Calculated properties

At the r²SCAN level, the (110) face of TiV4Pt5 in P4/mmm (slab thickness = 7.6 Å) shows a ⟨d_NN⟩ of 2.615 Å, a film thickness (nucleus to nucleus) of 6.589 Å and a shortest nearest-neighbor distance of 2.545 Å.

At the r²SCAN level, the (11-20) face of RbPdF6 in R-3m (slab thickness = 3.9 Å) shows a ⟨d_NN⟩ of 2.002 Å, a film thickness (nucleus to nucleus) of 2.608 Å and a shortest nearest-neighbor distance of 1.873 Å.

According to GGA-PBEsol, a slab model of the (101) surface of NiCuIn4 (~7 Å thick ({111} of the parent cubic lattice), outermost In replaced by Au) has a ⟨d_NN⟩ of 2.549 Å, a distance between the outermost atomic planes of 4.237 Å and a distance from a substituent to the closest unsubstituted atom of the slab of 2.529 Å.

According to HSE, the (110) face of CsYHgSe3 in Cmcm (slab thickness = 8.1 Å) has a ⟨d_NN⟩ of 2.795 Å, a film thickness (nucleus to nucleus) of 7.745 Å and a shortest nearest-neighbor distance of 2.463 Å.

According to r²SCAN, the (11-20) face of Co3Cu in R-3m (slab thickness = 4.9 Å) has a ⟨d_NN⟩ of 2.373 Å, a film thickness (nucleus to nucleus) of 3.627 Å and a shortest nearest-neighbor distance of 2.337 Å.

According to r²SCAN, the (11-20) face of RuPt2Au in R-3m (slab thickness = 4.1 Å) has a ⟨d_NN⟩ of 2.629 Å, a film thickness (nucleus to nucleus) of 2.945 Å and a shortest nearest-neighbor distance of 2.318 Å.

At the GGA-PBEsol level, a slab model of the (010) surface of Pt5In (~8 Å thick ({110} of the parent cubic lattice), outermost Pt replaced by Pd) shows a ⟨d_NN⟩ of 2.721 Å, a distance between the outermost atomic planes of 6.874 Å and a distance from a substituent to the closest unsubstituted atom of the slab of 2.690 Å.

According to r²SCAN, the (100) face of Ti6Ni2N in C2/m (slab thickness = 5.0 Å) has a ⟨d_NN⟩ of 2.224 Å, a film thickness (nucleus to nucleus) of 5.161 Å and a shortest nearest-neighbor distance of 2.058 Å.

According to GGA-PBEsol, the (010) face of La3Al4Ge2 in C2/m (slab thickness = 4.3 Å) has a ⟨d_NN⟩ of 2.722 Å, a film thickness (nucleus to nucleus) of 3.136 Å and a shortest nearest-neighbor distance of 2.601 Å.

According to r²SCAN, the (110) face of RhAu2Zn3 in P4/mmm (slab thickness = 8.6 Å) has a ⟨d_NN⟩ of 2.622 Å, a film thickness (nucleus to nucleus) of 6.599 Å and a shortest nearest-neighbor distance of 2.536 Å.

At the r²SCAN level, the (0001) face of Pd3In in P63/mmc (slab thickness = 20.4 Å) shows a ⟨d_NN⟩ of 2.799 Å, a film thickness (nucleus to nucleus) of 18.28 Å and a shortest nearest-neighbor distance of 2.783 Å.

According to HSE06+D3, a sheet of HfSSe in Cm (1 layer) has a ⟨d_NN⟩ of 2.574 Å, a distance between the outermost atomic planes of 3.236 Å, a length of lattice vector a of 3.684 Å and a b of 31.86 Å.

At the r²SCAN level, the (11-20) face of Ru3Ir in P-6m2 (slab thickness = 8.1 Å) shows a ⟨d_NN⟩ of 2.566 Å, a film thickness (nucleus to nucleus) of 6.576 Å and a shortest nearest-neighbor distance of 2.531 Å.

At the r2SCAN+D3(BJ) level, a two-dimensional structure of Pd2GeO6 in C2/m (N = 3 layers) shows a ⟨d_NN⟩ of 1.951 Å, a distance between the outermost atomic planes of 10.77 Å and a mean layer spacing of 4.396 Å.

At the GGA-PBEsol level, a slab model of the (100) surface of YZnGa3 (about 8 Å thick, with indium in place of the outermost gallium) shows a ⟨d_NN⟩ of 2.635 Å, a distance between the outermost atomic planes of 7.271 Å and a distance from a substituent to the closest unsubstituted atom of the slab of 2.528 Å.

According to HSE, the (100) face of CuBiS2 in Fdd2 (slab thickness = 7.6 Å) has a ⟨d_NN⟩ of 2.354 Å, a film thickness (nucleus to nucleus) of 6.061 Å and a shortest nearest-neighbor distance of 2.248 Å.